According to r²SCAN, an additional hafnium atom in the amorphous WSi2 matrix (inserted into the largest voids, then relaxed, average over sites) (remark: a learned potential made the glass) has a QB(Hf) at the TS of the lowest-Ea hop of 1.50 e, a volume assigned to hafnium by Bader partitioning at the transition state of the lowest-activation-energy hop of 13.9 Å³, a magnetic moment of Hf at the saddle point of the jump with the lowest migration barrier of 0 Bohr magnetons and a closest-atom distance from Hf at the transition state of the lowest-barrier diffusion hop of 2.57 Å.
According to r2SCAN on r2SCAN+rVV10 geometries, a surface Hf atom (bonded to 6 O, and to N of the adsorbate; 0.8 Å below the adsorbate-free surface's top heavy atom; one of 2 alike) beside intact adsorbed Ta(NMe2)5 on bare monoclinic HfO2(-111) (coverage 0.76 per nm²) (remark: partly dissociated, with a bond stretched by over 18%) has a ground-state Bader charge of Hf of 2.65 e, a final-state partial charge on Hf from Bader analysis, including the charge of the core hole of 2.77 e and a full span of initial-state Hf 4f7/2 XPS shifts within the set of like atoms (highest − lowest) of 0.05 eV.
According to r2SCAN on r2SCAN+rVV10 geometries, a Hf atom (in C7H17HfN2O2; bonded to 2 N and 2 O, and to 2 O of the surface) of the adsorbed product of the step O-Hf(NEtMe)3* + HCOOH → O-Hf(NEtMe)2(O2CH)* + HNEtMe (earlier: Hf(NEtMe)4 binds at O-H and loses NEtMe as HNEtMe) on α-cristobalite SiO2(101) with 4.9 single silanols per nm² (coverage 0.61 per nm²) (remark: the product may have lower forms) has a ground-state Bader charge of Hf of 2.50 e, a final-state partial charge on Hf from Bader analysis, including the charge of the core hole of 2.56 e and a change in adsorbate Bader electron population from the ground state to the core-hole state (overestimates electron transfer) of 0.25.
At the r2SCAN on r2SCAN+rVV10 geometries level, a Hf atom (bonded to 4 Cl, and to F of the surface) of intact adsorbed HfCl4 on β-Si3N4(0001) with 6.0 F and 6.0 NH per nm² (coverage 0.67 per nm²) shows a ground-state Bader charge of Hf of 2.37 e, a final-state partial charge on Hf from Bader analysis, including the charge of the core hole of 2.37 e and a change in adsorbate Bader electron population from the ground state to the core-hole state (overestimates electron transfer) of 0.09.
According to r²SCAN, Hf diffusing by the vacancy mechanism in NbSi2 (niobium disilicide) [P6222] (on the Nb sublattice, in a pair with one Nb vacancy) has a Bader charge of Hf in the lowest-energy configuration of 1.38 e, a magnetic moment of Hf in the lowest-energy state of 0 Bohr magnetons, a ΔV_rel (ground state) of -0.7 Å³, a closest Hf-Si contact in the lowest-energy structure of 2.64 Å and a closest Hf-Nb contact in the lowest-energy structure of 3.22 Å.
At the r2SCAN on r2SCAN+rVV10 geometries level, a Hf atom (bonded to 4 Cl, and to 2 O of the surface) of intact adsorbed HfCl4 on hydroxylated hexagonal La2O3(0001) (10.0 OH/nm²) (θ = 0.83 nm⁻²) (remark: one of several forms of this termination; the surface is metastable, as it has a lower form; a bond of the surface opens; a little less sure, as it converged slowly) shows a final-state partial charge on Hf from Bader analysis, including the charge of the core hole of 2.51 e and a change in adsorbate Bader electron population from the ground state to the core-hole state (overestimates electron transfer) of 0.43.
According to r²SCAN, a Hf atom (bonded to 5 O at 2.02 to 2.19 Å, 1 F at 2.24 Å and 1 N at 2.70 Å; bonded to the added F; 2.7 Å into the amorphous HfO2 from the electrode's outer plane) at interstitial F (1.7 Å into the amorphous HfO2 from the electrode's outer plane) in a stack of TiN(001)/amorphous HfO2/TiN(001) (remark: one small model of the interface; the stack has a lower, rebuilt form; includes a wider rearrangement of the stack; atoms move off their sites) has a ground-state Bader charge of Hf of 2.73 e and an electron accumulation on the atom upon its core ionization, counted over bands within approx. 1 eV of the Fermi level of 0.54.
At the r2SCAN+rVV10 level, Hf adatom on free-standing 1L 1H-MoSe2 with one top-face Se atom exchanged for O (adsorbed from above) shows a Bader charge of Hf of 1.63 e, a Hirshfeld magnetic moment of Hf of 0.42 Bohr magnetons, a total magnetic moment of 2 Bohr magnetons, a nearest-neighbor Hf–O distance of 1.88 Å, a nearest-neighbor Hf–Se distance of 2.62 Å and a nearest-neighbor Hf–Mo distance of 2.63 Å.